## β-Si₃N₄ (0001) surface without adsorbates, N atom (bonded to N, and to N and Si of the surface) of intact adsorbed N2O, adsorption density 0.67 nm⁻²
PBEsol ΔSCF on r2SCAN+rVV10 geometries results
remark: its lab check passed, but had no case like this; the surface is metastable, as it has a lower form; less sure, as electrons probably drifted into a level that the hole pulls down
core-level N 1s binding energy (from the vacuum level of the adsorbate-free surface, calibrated to one measured line): 407.34 eV
core-level N 1s binding-energy shift (relative to the substrate's own line): 4.53 eV

## amorphous Ta2O5 with 4.7 OH per nm², N atom (in C5H16NSi, which has no bond to the surface; bonded to H, 2 C and Si; donating an H bond to O) of reacted SiMe3(NMe2) (turned into C5H16NSi (with H from the slab, with no bond to the surface)), coverage 0.79 per nm²
r2SCAN ΔSCF on r2SCAN+rVV10 geometries results
remark: its lab check passed, but had no case like this; one small patch, and a learned potential made the glass; the surface is metastable, as it has a lower form; other products may be lower
core-level N 1s binding energy (from the vacuum level of the adsorbate-free surface, calibrated to one measured line): 405.82 eV

## nitrided Ge(001)/GeO₂ stack, N atom (bonded to 3 Ge at 1.82 to 1.92 Å; 3.7 Å from the defect's centre; 0.9 Å into the amorphous GeO2 from the interface) at a Ge dangling bond (backed by three Ge) (charge -1; 0.5 Å into the Ge from the interface) in a stack
HSE06 ΔSCF results
remark: atoms' shifts narrowly missed their lab check; one small model of the interface
core-level N 1s binding energy (from the valence band maximum of Ge, calibrated to one measured line): 397.22 eV

## bare Rh(111) slab, N atom (in NH; bonded to H, and to 3 Rh of the surface) of the adsorbed product of the step NH2* → NH* + H* (earlier: NH2 is adsorbed alone), adsorption density 1.01 nm⁻²
RPBE ΔSCF on r2SCAN+rVV10 geometries results
remark: the product may have lower forms
core-level N 1s binding energy (from the Fermi level, calibrated to one measured line): 397.69 eV

## HfO₂ on InGa₃Zn₂O₈ (both amorphous), added N atom (bonded to 2 Ga at 1.90 to 1.99 Å, 1 Zn at 1.95 Å and 1 Hf at 2.39 Å; 0.7 Å into the amorphous InGa3Zn2O8 from the interface) at an O vacancy with 2 N in place of 2 O beside it (charge 0; 0.2 Å into the amorphous InGa3Zn2O8 from the interface) in a stack
HSE06 ΔSCF results
remark: atoms' shifts narrowly missed their lab check; one small model of the interface; includes a wider rearrangement of the stack; atoms move off their sites
core-level N 1s binding energy (from the valence band maximum of amorphous InGa3Zn2O8, calibrated to one measured line): 394.27 eV

## TiN(111), with a full layer of NH in the places of the next N, surface N atom (bonded to 3 Ti, and to Ga of the adsorbate; level with the adsorbate-free surface's top heavy atom) beside the adsorbed product of the step N-H* + GaMe3 → N-GaMe2* + CH4, coverage 1.08 per nm²
RPBE ΔSCF on r2SCAN+rVV10 geometries results
remark: its lab check passed, but had no case like this; an idealized termination; the product may have lower forms
core-level N 1s binding energy (from the Fermi level, calibrated to one measured line): 396.07 eV
core-level N 1s binding-energy shift (relative to the substrate's own line): -1.15 eV

## hydroxyl-covered (0001) face of alpha-Al₂O₃ bearing 15.3 bridged OH groups per square nanometre, N atom (in a molecule with no bond to the surface; bonded to 2 C and Mo; one of 2 alike) of intact adsorbed Mo(NtBu)2(NMe2)2, adsorption density 0.73 nm⁻²
PBEsol ΔSCF on r2SCAN+rVV10 geometries results
remark: its lab check passed, but had no case like this
core-level N 1s binding energy (from the vacuum level of the adsorbate-free surface, calibrated to one measured line): 402.55 eV

## Si(100)-(2×1), with one F on each dimer atom, N atom (in C8H24N4Ta; bonded to 2 C and Ta; N-C 1.45 Å, N-Ta 2.00 Å; one of 2 alike) of reacted Ta(NMe2)5 (split into C8H24FN4Ta (with F from the slab, with no bond to the surface) and C2H6N (on Si)), coverage 0.85 per nm²
PBEsol ΔSCF on r2SCAN+rVV10 geometries results
remark: its lab check passed, but had no case like this; other products may be lower
core-level N 1s binding energy (from the vacuum level of the adsorbate-free surface, calibrated to one measured line): 403.81 eV

## bare Ta(110) slab, N atom (in H3N2; bonded to H and N, and to 2 Ta of the surface) of the adsorbed product of the step N2H4 → NHNH2* + H* (N2H4 dissociates at a bond to H), adsorption density 0.81 nm⁻²
PBEsol ΔSCF on r2SCAN+rVV10 geometries results
remark: the product may have lower forms
core-level N 1s binding energy (from the Fermi level, calibrated to one measured line): 399.34 eV

## surface-fluorinated (-111)-oriented monoclinic HfO₂ (fluorine areal density 18.3 nm⁻²), N atom (bonded to 2 C and Zr, and to Hf of the surface) of intact adsorbed ZrCp(NMe2)3, adsorption density 0.76 nm⁻²
r2SCAN ΔSCF on r2SCAN+rVV10 geometries results
remark: its lab check passed, but had no case like this; the surface is metastable, as it has a lower form; partly dissociated, with a bond stretched by over 18%; a bond of the surface opens
core-level N 1s binding energy (from the vacuum level of the adsorbate-free surface, calibrated to one measured line): 405.41 eV

## SiO₂ on InGaZnO₄ (both amorphous), added N atom (bonded to 1 Si at 1.70 Å, 2 Zn at 1.95 to 2.20 Å and 1 In at 2.13 Å; 0.3 Å into the amorphous InGaZnO4 from the interface) at an O vacancy with 2 N in place of 2 O beside it (charge 0; 1.0 Å into the amorphous InGaZnO4 from the interface) in a stack
r2SCAN ΔSCF on HSE06 geometries results
remark: atoms' shifts narrowly missed their lab check; one small model of the interface; includes a wider rearrangement of the stack
core-level N 1s binding energy (from the valence band maximum of amorphous InGaZnO4, calibrated to one measured line): 394.45 eV

## hydroxylated monoclinic ZrO₂ (-111) facet with 4.5 μ-OH groups per nm², N atom (bonded to 2 C and Ti, and to Zr of the surface; N-C 1.47 Å, N-Ti 2.05 Å, N-surface Zr 2.38 Å) of intact adsorbed Ti(NMe2)4, adsorption density 0.75 nm⁻²
PBEsol ΔSCF on r2SCAN+rVV10 geometries results
remark: its lab check passed, but had no case like this; a bond of the surface opens
core-level N 1s binding energy (from the vacuum level of the adsorbate-free surface, calibrated to one measured line): 402.70 eV